Computed values

An O vacancy (charge +1; spin moment 1 μB; 3.2 Å into the amorphous HfO2 from the interface; nearest its centre are Hf at 2.1 Å, Hf at 2.2 Å and Hf at 2.4 Å) in a stack of HfO₂/Si(001) was studied in PBEsol on HSE06 geometries (remark: atoms' shifts narrowly missed their lab check; one small model of the interface), where its defect-induced Hf 4f core-level binding energy shift (initial-state approximation, mean of 2 atoms at 3.6 Å from the defect centre) equals 0.29 eV, its defect-induced initial-state O 1s core-level shift for one atom 3.7 Å from the defect center equals 0.28 eV and its defect-induced initial-state O 1s core-level shift for one atom 4.0 Å from the defect center equals 0.11 eV.
A Ge dangling bond (backed by three Ge) (charge -1; 0.2 Å into the Ge from the interface; nearest its centre are Ge at 0.0 Å, Ge at 2.5 Å and Ge at 2.5 Å) in a stack of HfO₂/Ge(001) was studied in PBEsol on HSE06 geometries (remark: atoms' shifts narrowly missed their lab check; one small model of the interface; includes a wider rearrangement of the stack), where its defect-induced Hf 4f core-level binding energy shift (initial-state approximation, mean of 2 atoms at 3.7 Å from the defect centre) equals 0.12 eV, its defect-induced initial-state O 1s core-level shift for one atom 3.7 Å from the defect center equals 0.11 eV, its change in Ge 2p binding energy on introducing the defect (initial-state model, 2-atom average for the lower-valued of 2 kinds of site 4.0 Å from the defect centre) equals -0.23 eV, its defect-induced Ge 2p XPS binding energy shift in the initial-state approximation for the one atom of the higher-valued of 2 types located 4.0 Å from the center of the defect equals -0.16 eV, its defect-induced initial-state Ge 2p core-level shift for one atom 4.1 Å from the defect center equals -0.14 eV and its defect-induced Ge 2p core-level binding energy shift (initial-state approximation, mean of 2 atoms at 4.2 Å from the defect centre) equals -0.25 eV.